Calculated properties

the reaction Rh(CH2CHCCH2)(Cp)* → Rh(Cp)* + CH2CHCCH2* on Rh(111)
functional: optB88-vdW//rev-vdW-DF2
remark: this method puts whole depositions too far uphill
reaction energy (each species adsorbed separately): 0.06 eV

dimerized Si(100)-(2×1) with one terminal Si-F bond per dimer atom, etch step (*Si)CF3 → *SiF + CF2(g) (CF2 leaving; once the site has reacted with 2 F2; C in place of the reacting Si atom), 1.18 nm² cell
functional: r2SCAN+rVV10
remark: this method missed its lab check on desorption; may include the relief of strain in an etched pit; other bonds change too
reaction energy (to the separated products): 1.40 eV
desorption energy of the gaseous product: 0.41 eV

reaction Al(CH3)(Cp)* → Al(Cp)* + CH3* on Al/Sc-terminated Al3Sc(111)
functional: RPBE//rev-vdW-DF2
remark: this method puts whole depositions too far uphill
reaction energy (each species adsorbed separately): -0.35 eV

reaction Ta(N(CH3)2)(NH2)* → Ta(HN(CH3)2)(NH)* on N-terminated ε-TaN(10-11)
functional: RPBE//rev-vdW-DF2
remark: this method puts whole depositions too far uphill
reaction energy (each species adsorbed separately): 0.19 eV

reaction AlH(Me-amd)* → AlH* + Me-amd* on Al-terminated θ-CuAl2(001), Me-amd: N,N'-dimethylacetamidinate
functional: RPBE//rev-vdW-DF2
remark: this method puts whole depositions too far uphill
reaction energy (each species adsorbed separately): -0.41 eV

the reaction HBr* → Br* + H* on Al-terminated γ-TiAl(110)
functional: RPBE//rev-vdW-DF2
remark: not checked against measurements
reaction energy (each species adsorbed separately): -1.53 eV

TiBr3* dissociation to TiBr2* and Br* on C54-phase TiSi2(131) with mixed Si/Ti termination (indexed with a < b < c)
functional: optB88-vdW//rev-vdW-DF2
remark: this method puts whole depositions too far uphill
reaction energy (each species adsorbed separately): -0.21 eV

HN(CH3)2* dissociation to N(CH3)2* + H* on the CoSi(100) surface exposing both Co and Si
functional: RPBE//rev-vdW-DF2
remark: not checked against measurements
reaction energy (each species adsorbed separately): 0.28 eV

*SiF2CH3 → *SiFCH3 + *F on NiSi2(111) (Si-terminated)
functional: optB88-vdW//rev-vdW-DF2
remark: not checked against measurements
reaction energy (each species adsorbed separately): 0.35 eV

bare TiN(100), reaction AlHMe2 → C2H6Al* + H* (by C-H scission, on the surface's metal atoms; AlHMe2 = hydridodimethylaluminium), 1.16 nm² cell
functional: RPBE//r2SCAN+rVV10
remark: not checked against measurements
reaction energy (from the separated reactants to the adsorbed products): 0.15 eV

the reaction CHNC* → CH* + CN* on Ni-terminated δ-Ni2Si(100) (axes b < a < c)
functional: rev-vdW-DF2
remark: not checked against measurements
reaction energy (each species adsorbed separately): -0.50 eV

fluorinated β-Ga2O3(010), with 2.9 terminal F and 8.7 bridging F per nm², etch step *GaF3 + HCl(g) → *GaF3-Cl + H (on 1 O) (HCl splitting its H-Cl bond), 1.37 nm² cell
functional: rev-vdW-DF2//r2SCAN+rVV10
remark: not checked against measurements; other bonds change too; the product isn't quite the equation's; the surface is metastable, as it has a lower form
reaction energy (from the separated reactants to the product): -0.81 eV